Computed values

When anatase TiO2 with 2 Gd for Ti and 1 O vacancy in 8 formula units (lowest arrangement found, stress-free, space group P1, the ideal anatase cell's axes a ≤ b) is calculated with PBEsol on r2SCAN+rVV10 geometries (remark: not checked against measurements; the anatase cell is probably only metastable; the anatase cell is partly reconstructed), the average BEC of O along a is -2.61 e, the average Z*_bb(O) is -2.56 e and the mean O Born charge Z* parallel to the c axis is -2.75 e.

When H incorporated on the N sublattice (H_N) in β-silicon nitride in P6_3/m, No. 176 (2c site, 3-fold coordinated by silicon, average site–Si distance 1.73 Å) is calculated with r2SCAN, the net atomic charge of H from Bader analysis, defect charge state +2 is -0.72 e, the net atomic charge of H from Bader analysis, defect charge state 0 is -0.78 e and the net atomic charge of H from Bader analysis, defect charge state -2 is -0.75 e.

When a Cl atom (bonded to Si and Co of the surface) of reacted SiH2Cl2 (split into ClH2Si (on Co and Si) and Cl (on Co and Si)) on bare CoSi2(111), ending in a Si-Co-Si trilayer (coverage 0.91 per nm²) is calculated with RPBE ΔSCF on r2SCAN+rVV10 geometries (remark: its lab check passed, but had no case like this; other products may be lower), the Cl 2p3/2 BE (vs. E_F, one-point calibration to experiment) is 198.81 eV.

We ran r2SCAN on Si substituting for Ga at a mixed (a+c) threading dislocation in gallium nitride (GaN) in P6_3mc, No. 186 (b = (1/3)⟨11-23⟩, u = [0001], gliding on (1-100), lowest-energy core of those found, linear defect density 1/(10.4 Å)) (remark: not checked against measurements) and found that its charge transition level ε(+1/-1) at the dislocation core, relative to the bulk VBM is 1.90 eV.

When an O atom (neighbours Ga at 1.91 Å (which has 5 O), Ga at 1.94 Å (4 O), Zn at 2.04 Å (4 O), In at 2.14 Å (6 O)) in amorphous phase of In-Ga-Zn-O with 1:2:1 cation stoichiometry (melt-quench model no. 4, without defects, 1 eV smearing, energy calibration from the experimental ZnO peak position) is calculated with r2SCAN with a full core hole (remark: such values missed their lab check; a learned potential made the glass), the leading-edge position of the O K-edge XAS at σ_abs = 0.25 Mb is 533.02 eV, the centre of gravity of the oxygen K-edge X-ray absorption spectrum over 528–548 eV is 538.84 eV, the O K-edge NEXAFS peak position (1st of 3) is 534.7 eV, the energy of the 2nd of 3 peaks in the O K-edge XANES is 543.0 eV and the hν at O K-edge XAS peak 3 of 3 is 546.3 eV.

We ran RPBE//r2SCAN+rVV10 on NH3 adsorbed on a full inhibitor layer of acetic acid (bound by AcOH → C2H3O2* + ½ H2; 6.7 per nm²) on clean Cu(111) surface (in-plane cell area 1.48 nm²) (remark: r2SCAN+rVV10 missed its lab check on layers' densities and losses; includes a rearrangement of the surface) and found that its adsorption energy for molecular (undissociated) adsorption, negative if favorable is 0.83 eV.

When Si3Ge (P-4m2) with In on 2.08% of the Si sites (7.5×10²⁰ cm⁻³) (ordered alloy, periodic array of neutral dopants, site beside 2 Si and 2 Ge, at the undoped r2SCAN lattice, site symmetry mm2, no spin-orbit coupling) is calculated with HSE06 on r2SCAN geometries (remark: not checked against measurements; another form is close in energy, and other methods may prefer it), the valence band maximum relative to the Fermi level in the undoped crystal with the same hole density and a uniform neutralising background is 0.295 eV.

We ran ωB97M-V/C-PCM//B3LYP-D4 on Si-H bond cleavage in Si(GeH3)(OH)2-H (SiGe cluster model) by aqueous HF (microsolvated by 3 extra waters, 1 mol/L etchant, associative route) (remark: this method missed its lab check; the change with temperature is unreliable) and found that its log10 of the reaction rate per bond in 1/s from the Eyring equation at 80 °C with 1 M etchant is 1.2.

We ran rev-vdW-DF2 on a 5-layer stack of MoS2 in AbA BcB CbC AcA CbC stacking (sites lettered from the bottom, anions in capitals) (remark: not checked against measurements) and found that its atom-averaged electrostatic potential of layer 2 minus that of layer 1 (counting from the bottom) is -53.0 mV, its atom-averaged electrostatic potential of layer 3 minus that of layer 2 (counting from the bottom) is 0.1 mV, its atom-averaged electrostatic potential of layer 4 minus that of layer 3 (counting from the bottom) is 61.9 mV and its atom-averaged electrostatic potential of layer 5 minus that of layer 4 (counting from the bottom) is -70.1 mV.

When Ge incorporated on the Te sublattice (Ge_Te) in 2H-molybdenum ditelluride in P6_3/mmc, No. 194 (each chemical potential set to the energy per atom of the pure element) is calculated with HSE06 (remark: a lower state may be missing; not checked against measurements), the defect formation energy ΔH_D,q (q = -1, E_F = E_V) is 2.49 eV.

When the gas-phase reaction MoI5 → MoI4 + I is calculated with a collision-limit estimate on CCSD(T)//PBE0-D3(BJ) (remark: not checked against measurements), the log10 of the upper-bound first-order rate constant (s⁻¹) in the high-pressure limit at 200 °C is 8.5, the log10 of the upper-bound first-order rate constant (s⁻¹) in the high-pressure limit at 300 °C is 9.9 and the log10 of the upper-bound first-order rate constant (s⁻¹) in the high-pressure limit at 400 °C is 10.8.

We ran RPBE on Al4 cluster on Mo(110) (lowest-lying isomer found, unreacted with the support) (remark: the same calculation in r2SCAN+rVV10 missed its lab check) and found that its energy gain per atom on clustering of isolated adatoms (positive if clustering is favourable) is 0.28 eV, its ΔE for detaching one adatom to infinite separation on the surface is 0.47 eV, its formation energy per atom with respect to bulk metal is -0.66 eV, its average binding energy per atom of the supported cluster, free-atom reference (positive = bound) is 3.82 eV and its splitting energy into 2-atom + 2-atom adsorbed clusters is 0.48 eV.

We ran r2SCAN on one H2O molecule incorporated in a-InGaZnO4 (intact or as two OH groups) (charge 0, as two hydroxyls, with O bonded to Zn at 2.09 Å, In at 2.16 Å, In at 2.56 Å, and O bonded to In at 2.16 Å, In at 2.18 Å) (remark: a learned potential made the glass) and found that its highest harmonic vibrational frequency of the defect atoms (host fixed) is 3458 cm^-1 and its average net Bader charge on that O is -1.29 e.

When the reaction O-H* + ZnEt2 → O-ZnEt* + C2H6 (first ligand exchange) on hydroxylated α-Al2O3(0001), with 15.3 bridging OH per nm² (1.37 nm² cell) is calculated with r2SCAN+rVV10, the bond distance of the new Zn-O bond in the product state is 1.85 Å.

When Fe diffusing interstitially in ordered Hf0.5Zr0.5O2 in Pc, No. 7 (an ordered alloy, path: the lowest for long-range travel along one line, charge +3) is calculated with r2SCAN (remark: a change of spin could lower the barrier; a rival form or path lies close; the supercell may bias an open shell's anisotropy; not checked against measurements), the dE_m/dε for in-plane biaxial strain, (001) plane (ε > 0 in tension) is 63 meV/% and the strain derivative of the migration barrier for uniaxial stress along [100] (tensile strain positive) is 46 meV/%.

When the gas-phase ligand exchange GaF3 + BCl3 → GaClF2 + BCl2F is calculated with CCSD(T)//ωB97X-D3(BJ) (remark: not checked against measurements), the ΔH_rxn at 298 K is -93.6 kJ mol⁻¹.

When a cluster of 3 In atoms on the bare monoclinic HfO2(-111) surface (without surface reaction) is calculated with PBEsol (remark: the same calculation in r2SCAN+rVV10 missed its lab check; the heaped form may be barely stable, or a saddle), the energy of the heaped or upright form less the flat-lying form is 0.55 eV.

When polar orthorhombic HfO2 (space group 29) with cation-site Mg at 3.12% and compensating O vacancies on 1.56% of the O sublattice ((001) film with ε_xx = ε_yy = -3% in the film plane, one Hf31MgO63 SQS supercell, all polar units switched together via the tetragonal phase) is calculated with r2SCAN+rVV10, the average anion displacement relative to the cations is 0.580 Å and the effective charge per anion over the polarisation reversal path is -2.05 e.

We ran r2SCAN on (111) cleavage with Mn replacing Al atoms at the fracture plane in aluminum (Al) in Fm-3m, No. 225 (3.63 Mn atoms/nm² (1 per 4 primitive surface cells), charge-neutral supercell, cleaved between atomic layers 2.30 Å apart) and found that its largest magnetic moment on any atom after rigid separation by 2.2 Å is 3.63 Bohr magnetons and its max. atomic magnetic moment (rigid cleavage, fully separated) is 3.63 Bohr magnetons.

We ran r2SCAN+rVV10 + transition-state theory with a kT/h prefactor on a Si dangling bond (backed by two Si and one Ge, a model of the Pb1 centre) near the interface of SiO2 on fully strained Si0.75Ge0.25(001) (a_∥ = a_Si) (1.0 Å into the Si0.75Ge0.25 from interface 1, total charge 0, reaction: Si-H + HF → Si-F + H2) (remark: one path at one site in one model; the products have a lower arrangement; not checked against measurements) and found that its base-10 logarithm of the reverse rate constant (s⁻¹) including zero-point energy at 125 °C is -5.6 and its base-10 logarithm of the reverse rate constant (s⁻¹) including zero-point energy at 400 °C is 2.2.

We ran r2SCAN+rVV10 on anatase TiO2 with 1 Nd for Ti and 1 Ta for Ti in 8 formula units (lowest arrangement found, stress-free, space group P1) (remark: not checked against measurements) and found that its effective coordination number of Nd is 5.8, its maximum neodymium offset with respect to its site in the ideal structure is 0.16 Å, its average length of the bonds to tantalum is 1.971 Å, its shortest Ta–ligand distance is 1.920 Å, its effective coordination number of Ta is 5.9 and its maximum tantalum offset with respect to its site in the ideal structure is 0.15 Å.

When the aqueous Si(OSiH3)F2-OSiH3 + H2PO4⁻ reaction (Si–O cleavage, SiO2 cluster model) (microsolvated by 3 extra waters, 1 mol/L etchant, associative route) is calculated with PBE0-D3(BJ)/SMD//B3LYP-D4 (remark: this method missed its lab check; in ωB97M-V/SMD it lies below a neighboring minimum, so is no barrier from that side), the free energy of the Si–O bond-forming transition state TS1 relative to the isolated reactants at 25 °C is 26.2 kJ mol⁻¹, the TS3 free energy referenced to the free reactants (H transfer, 25 °C) is 39.9 kJ mol⁻¹ and the TS4 Gibbs energy ΔG referenced to the separate reactants at 25 °C (transfer of hydrogen) is 34.3 kJ mol⁻¹.

When a Zn atom (neighbours O at 1.88, 1.95, 1.97 and 2.08 Å; nearest metal Zn at 2.70 Å; 4.21 Å from the defect) at interstitial H (charge 0; as H on metal; nearest metals Zn at 1.8 Å, Zn at 1.8 Å, Zn at 2.6 Å, Zn at 2.7 Å and Zn at 3.1 Å) in amorphous Ga-Zn oxide (Ga:Zn = 1:5) is calculated with HSE06 on r2SCAN geometries (remark: a learned potential made the glass; the structure isn't a minimum in HSE06; the isotropic part lacks core polarization; this form is never the stable one in HSE06), the a_iso(⁶⁷Zn) is -8.7 MHz, the smallest-magnitude principal value of the ⁶⁷Zn hyperfine tensor is -6.1 MHz, the intermediate-magnitude principal value of the ⁶⁷Zn hyperfine tensor is -9.8 MHz and the largest-magnitude principal component of the zinc-67 hyperfine interaction is -10.3 MHz.

We ran RPBE on a 6-atom Ir cluster on W(110) (unreacted with the surface) (remark: the same calculation in r2SCAN+rVV10 missed its lab check) and found that its energy of the heaped or upright form less the flat-lying form is 3.41 eV.